DFT results

MACE-MPA-0 (machine-learned potential) predicts that Sr2Pd2TeSeO12 [#5] has a shear modulus (Hill average) of 39.10 GPa, a Young's modulus (Hill average) of 102.3 GPa, a Poisson's ratio (Hill average) of 0.308, a longitudinal speed of sound in a polycrystal of 5.258 km/s, a transverse speed of sound in a polycrystal of 2.769 km/s and an elastic Debye temperature of 380.4 K. PBEsol gives ScNi2InN [P4/mmm] a volume of 13 Å³/atom. r2SCAN predicts that PtRu [#166] has a density of states within about 0.2 eV of the Fermi level of 1.363 states/eV per atom and a mean Fermi velocity of 4.484 10⁵ m/s. HSE06+BSE predicts that C4H10S [#1] has a binding energy of the lowest direct exciton of 2.121 eV, an energy of the lowest bright exciton of 4.327 eV and a refractive index at 589 nm with excitons of 1.748. HSE06+D3(BJ) predicts that C4H6N2O4 [#2] (3 GPa) has an electron effective mass of 3.53 m_e. LDA predicts that MgLa3Fe [#221] has a density of states within about 0.2 eV of the Fermi level of 1.088 states/eV per atom. HSE06 predicts that CsZnCdBO3Cl2 [#146] (1.5 GPa) has a theoretical band gap of 4.9 eV. PBEsol gives Fe14AlSn [#65] a volume of 12 Å³/atom. PBEsol predicts that UMn2 [Fd-3m] (remark: doubtful) has a magnetic moment of 0.6 μB/atom. r2SCAN predicts that tetragonal perovskite SrSnO3 has a median energy of the optical transitions of 9.523 eV. r2SCAN gives TaMoNiAl9 [#146] a lattice constant a of 4.873 Å, a lattice constant c of 26.28 Å, a density of 5.332 g/cm³, a mean distance to the nearest neighbour of 2.670 Å, a shortest distance from Ta to its first shell of neighbours of 2.726 Å and a longest distance from Ta to its first shell of neighbours of 2.815 Å. WC predicts that Pt2CoNiAl6 [#6] ((001) plane strained biaxially by +3%) has a density of states within about 0.2 eV of the Fermi level of 0.318 states/eV per atom. r2SCAN gives In5PSb4 [Cmmm] (at 3 GPa) a theoretical band gap of 0.0 eV. PBEsol predicts that VRu3 [#194] has a volume of 13 Å³/atom. HISS gives Li3TaNb2Co3Al3 [#1] a theoretical band gap of 0.8 eV. r²SCAN+D3(BJ) predicts that Xe [#194] (3 GPa) has a lowest optical phonon at the zone centre (negative if imaginary) of 39.33 cm⁻¹. rVV10 predicts that XeF2 [#139] (+1.5% axial strain along [001] at fixed cross-section) has an electron effective mass of 1.28 m_e. HSE06 predicts that CaTiGe2O7 [#5] ((001) plane strained biaxially by +1%) has a volume of 13 Å³/atom. r2SCAN predicts that Mg4P2ClI [#166] has a formation energy of -1.1 eV/atom. HSE06 predicts that AuPTe [#8] has a theoretical band gap of 0.0 eV. HSE06 predicts that Ti6CoAg [#139] has a lowest optical phonon at the zone centre (negative if imaginary) of 115.5 cm⁻¹. r2SCAN gives Hf4CN2 [P-1] a volume of 14 Å³/atom. HSE06+D3(BJ) gives C2F3N [#14] (1.5 GPa) (remark: doubtful) an electron effective mass of 2.71 m_e. r2SCAN predicts that MoO3 [#63] (+2% uniaxial deformation along [100]) has a theoretical band gap of 0.3 eV. In experiments on unstrained MoO3 (α), the band gap is 3.0 eV (approximate, reported values vary from 2.7 to 3.2 eV).